{"formula": "La4SbBi3", "sg": "Pm-3m", "xc": "AM05", "ΔEf [eV atom⁻¹]": -1.08}
{"formula": "Co3NiSi8", "sg": "Cmmm", "case": "+1.6% biaxial strain in the (001) plane", "xc": "GGA-PBEsol", "unit-cell parameter a [Å]": 7.639, "lattice constant b [Å]": 10.82, "c-axis lattice parameter [Å]": 3.714, "density [g/cm³]": 4.977, "avg. NN distance rNN [Å]": 2.307, "minimum first-shell coordination distance d_min of Ni [Å]": 2.329}